Computed values

TiN (100), bare, reaction [C2H6N]* + Ru(EtCp)(dmpd) → dmpd* + [C2H6N]Ru(EtCp)* (Ru(EtCp)(dmpd) = (2,4-dimethylpentadienyl)(ethylcyclopentadienyl)ruthenium) at a full inhibitor layer of bis(dimethylamino)dimethylsilane (bound by SiMe2(NMe2)2 → SiC4H12N* + C2H6N*; 1.1 per nm²), less one molecule per cell,, 1.78 nm² periodic slab, gas held at 10 Pa by transition-state theory on r2SCAN+rVV10 (remark: not checked against measurements; a structure isn't fully relaxed; from a constrained structure, not a true saddle; its electronic state is in doubt; with estimated vibrations) -> log10 of the prefactor of the reaction from the adsorbed state in s⁻¹ (250 °C) 13.6, log10 of the rate constant of the reaction from the adsorbed state in s⁻¹ (250 °C) -23.7